{"compound": "surface step H2* + I* → HI* + H* over Si-terminated MoSi2(112) (tetragonal phase)", "method": "rev-vdW-DF2", "hydrogen–hydrogen distance in the transition structure (bond being broken) [Å]": 1.10, "H-I bond length in the transition state (forming bond) [Å]": 1.83, "TS imaginary mode frequency with a frozen slab (absolute value) [cm⁻¹]": 185, "net charge on the adsorbate at the saddle point (Bader partitioning) [e]": -0.53, "ZPE difference between transition state and initial state [eV]": -0.02}
{"compound": "H2* dissociation to 2 H* on Ir(111) pre-covered with 9.7 O atoms/nm²", "system": "1.03 nm² cell", "method": "rev-vdW-DF2", "remark": "the barrier may be too high, as the path starts above the reactants' lowest state; a stray imaginary mode, so a lower structure may lie near; the layer rearranges into a higher form than its reference, and a lower one may exist; the search may have missed a lower arrangement of the layer; DFT didn't follow the whole path", "hydrogen–hydrogen distance in the transition structure (bond being broken) [Å]": 0.76, "TS imaginary mode frequency with a frozen slab (absolute value) [cm⁻¹]": 179, "net charge on the adsorbate at the saddle point (Bader partitioning) [e]": 0.04, "ZPE difference between transition state and initial state [eV]": -0.01}
{"compound": "H2(ads) → 2 H(ads) on mixed-terminated (Al/Ir) IrAl(110)", "method": "rev-vdW-DF2", "remark": "it probably has a faster way to split; the saddle is mainly another motion than the bond's breaking", "hydrogen–hydrogen distance in the transition structure (bond being broken) [Å]": 0.77, "TS imaginary mode frequency with a frozen slab (absolute value) [cm⁻¹]": 368, "net charge on the adsorbate at the saddle point (Bader partitioning) [e]": 0.00, "ZPE difference between transition state and initial state [eV]": 0.00}
{"compound": "the reaction H2* → 2 H* on Si/Ti-terminated C54-TiSi2(131) (axes a < b < c)", "method": "rev-vdW-DF2", "hydrogen–hydrogen distance in the transition structure (bond being broken) [Å]": 1.12, "TS imaginary mode frequency with a frozen slab (absolute value) [cm⁻¹]": 944, "net charge on the adsorbate at the saddle point (Bader partitioning) [e]": -0.51, "ZPE difference between transition state and initial state [eV]": -0.07}
{"compound": "the reaction H2* + F* → HF* + H* on Si-terminated TaSi2(10-12)", "method": "rev-vdW-DF2", "remark": "DFT didn't follow the whole path", "hydrogen–hydrogen distance in the transition structure (bond being broken) [Å]": 1.08, "H-F bond length in the transition state (forming bond) [Å]": 1.12, "TS imaginary mode frequency with a frozen slab (absolute value) [cm⁻¹]": 296, "net charge on the adsorbate at the saddle point (Bader partitioning) [e]": -0.64, "ZPE difference between transition state and initial state [eV]": 0.04}
{"compound": "reaction H2* + Cl* → HCl* + H* on Al-terminated Al3Ta(110)", "method": "rev-vdW-DF2", "hydrogen–hydrogen distance in the transition structure (bond being broken) [Å]": 1.50, "H-Cl bond length in the transition state (forming bond) [Å]": 1.35, "TS imaginary mode frequency with a frozen slab (absolute value) [cm⁻¹]": 164, "net charge on the adsorbate at the saddle point (Bader partitioning) [e]": -0.86, "ZPE difference between transition state and initial state [eV]": 0.00}
{"compound": "H2_ads → 2 H_ads on Ru(0001) (preadsorbed Cp, 1.3 nm⁻²)", "system": "1.59 nm² cell", "method": "rev-vdW-DF2", "hydrogen–hydrogen distance in the transition structure (bond being broken) [Å]": 1.13, "TS imaginary mode frequency with a frozen slab (absolute value) [cm⁻¹]": 696, "net charge on the adsorbate at the saddle point (Bader partitioning) [e]": -0.14}
{"compound": "reaction H2* + F* → HF* + H* on Al-terminated RuAl(100)", "method": "rev-vdW-DF2", "hydrogen–hydrogen distance in the transition structure (bond being broken) [Å]": 1.26, "H-F bond length in the transition state (forming bond) [Å]": 1.06, "TS imaginary mode frequency with a frozen slab (absolute value) [cm⁻¹]": 102, "net charge on the adsorbate at the saddle point (Bader partitioning) [e]": -0.92, "ZPE difference between transition state and initial state [eV]": 0.06}
{"compound": "elementary step H2* → 2H* on Rh(111) with a H precoverage of 7.9 × 10¹⁴ atoms/cm²", "system": "1.01 nm² cell", "method": "rev-vdW-DF2", "hydrogen–hydrogen distance in the transition structure (bond being broken) [Å]": 1.17, "TS imaginary mode frequency with a frozen slab (absolute value) [cm⁻¹]": 712, "net charge on the adsorbate at the saddle point (Bader partitioning) [e]": 0.01}
{"compound": "reaction H2* + F* → HF* + H* on N/Ti-terminated TiN(100)", "method": "rev-vdW-DF2", "remark": "freeing the products takes more than this barrier; DFT didn't follow the whole path; a reactant or product has no intact minimum", "hydrogen–hydrogen distance in the transition structure (bond being broken) [Å]": 1.11, "H-F bond length in the transition state (forming bond) [Å]": 1.15, "TS imaginary mode frequency with a frozen slab (absolute value) [cm⁻¹]": 750, "net charge on the adsorbate at the saddle point (Bader partitioning) [e]": -0.72, "ZPE difference between transition state and initial state [eV]": -0.06}
{"compound": "reaction H2* + Cl* → HCl* + H* on Al/Ni-terminated NiAl(110) precovered with 8.5 Cl per nm²", "system": "0.94 nm² cell", "method": "rev-vdW-DF2", "remark": "the barrier may be too high, as the path starts above the reactants' lowest state; the layer rearranges into a higher form than its reference, and a lower one may exist", "hydrogen–hydrogen distance in the transition structure (bond being broken) [Å]": 1.29, "H-Cl bond length in the transition state (forming bond) [Å]": 1.40, "TS imaginary mode frequency with a frozen slab (absolute value) [cm⁻¹]": 210, "net charge on the adsorbate at the saddle point (Bader partitioning) [e]": -0.43, "ZPE difference between transition state and initial state [eV]": 0.03}
{"compound": "reaction H2* + Cl* → HCl* + H* on Al-terminated Al3Ti(110)", "method": "rev-vdW-DF2", "remark": "DFT didn't follow the whole path", "hydrogen–hydrogen distance in the transition structure (bond being broken) [Å]": 1.30, "H-Cl bond length in the transition state (forming bond) [Å]": 1.42, "TS imaginary mode frequency with a frozen slab (absolute value) [cm⁻¹]": 364, "net charge on the adsorbate at the saddle point (Bader partitioning) [e]": -0.83, "ZPE difference between transition state and initial state [eV]": -0.03}
{"compound": "reaction H2* + I* → HI* + H* on Si-terminated TiSi(210) (axes b < c < a)", "method": "rev-vdW-DF2", "hydrogen–hydrogen distance in the transition structure (bond being broken) [Å]": 1.43, "H-I bond length in the transition state (forming bond) [Å]": 1.73, "TS imaginary mode frequency with a frozen slab (absolute value) [cm⁻¹]": 187, "net charge on the adsorbate at the saddle point (Bader partitioning) [e]": -0.53, "ZPE difference between transition state and initial state [eV]": -0.15}
{"compound": "reaction H2* → 2 H* on Ni/Si-terminated NiSi(111) precovered with 10.4 Si per nm²", "system": "1.16 nm² cell", "method": "rev-vdW-DF2", "hydrogen–hydrogen distance in the transition structure (bond being broken) [Å]": 0.85, "TS imaginary mode frequency with a frozen slab (absolute value) [cm⁻¹]": 144, "net charge on the adsorbate at the saddle point (Bader partitioning) [e]": -0.13, "ZPE difference between transition state and initial state [eV]": 0.01}
{"compound": "the reaction H2* + I* → HI* + H* on Al/Sc-terminated Al3Sc(111)", "method": "rev-vdW-DF2", "remark": "a lower path, on which other bonds change too, may exist", "hydrogen–hydrogen distance in the transition structure (bond being broken) [Å]": 1.43, "H-I bond length in the transition state (forming bond) [Å]": 1.75, "TS imaginary mode frequency with a frozen slab (absolute value) [cm⁻¹]": 490, "net charge on the adsorbate at the saddle point (Bader partitioning) [e]": -0.80, "ZPE difference between transition state and initial state [eV]": -0.13}
{"compound": "reaction H2* + Cl* → HCl* + H* on Ru/Si-terminated CsCl-type RuSi(110)", "method": "rev-vdW-DF2", "hydrogen–hydrogen distance in the transition structure (bond being broken) [Å]": 1.17, "H-Cl bond length in the transition state (forming bond) [Å]": 1.51, "TS imaginary mode frequency with a frozen slab (absolute value) [cm⁻¹]": 762, "net charge on the adsorbate at the saddle point (Bader partitioning) [e]": -0.34, "ZPE difference between transition state and initial state [eV]": -0.09}
{"compound": "elementary step H2* → 2H* on Mo(110) with a H precoverage of 8.0 × 10¹⁴ atoms/cm²", "system": "1.12 nm² cell", "method": "rev-vdW-DF2", "hydrogen–hydrogen distance in the transition structure (bond being broken) [Å]": 1.04, "TS imaginary mode frequency with a frozen slab (absolute value) [cm⁻¹]": 694, "net charge on the adsorbate at the saddle point (Bader partitioning) [e]": -0.30, "ZPE difference between transition state and initial state [eV]": -0.09}
{"compound": "H2(ads) → 2 H(ads) on mixed-terminated (Co/Si) CoSi(100)", "method": "rev-vdW-DF2", "hydrogen–hydrogen distance in the transition structure (bond being broken) [Å]": 1.97, "TS imaginary mode frequency with a frozen slab (absolute value) [cm⁻¹]": 355, "net charge on the adsorbate at the saddle point (Bader partitioning) [e]": -0.35, "ZPE difference between transition state and initial state [eV]": -0.11}
{"compound": "reaction H2* + O* → OH* + H* on Si-terminated Mo3Si(110)", "method": "rev-vdW-DF2", "hydrogen–hydrogen distance in the transition structure (bond being broken) [Å]": 0.95, "H-O bond length in the transition state (forming bond) [Å]": 1.37, "TS imaginary mode frequency with a frozen slab (absolute value) [cm⁻¹]": 952, "net charge on the adsorbate at the saddle point (Bader partitioning) [e]": -1.30, "ZPE difference between transition state and initial state [eV]": -0.04}